Calculated properties

r²SCAN+D3(BJ) predicts that hexagonal ordered GaTe$_{0.5}$Se$_{0.5}$ (P$\bar{6}$m2, No. 187) has a hole mass (harmonic mean over directions) of 0.221 m_e.
SCAN gives CaSnSb2O8 (C2/m) a hole mass (harmonic mean over directions) of 1.660 m_e.
r²SCAN+D3(BJ) predicts that UO2H2 (R-3m) has a hole mass (harmonic mean over directions) of 0.769 m_e.
TASK predicts that tetragonal AgCaTeF (P4/nmm, No. 129) (uniaxially strained by +1% along [001]) (remark: doubtful) has a hole mass (harmonic mean over directions) of 0.593 m_e.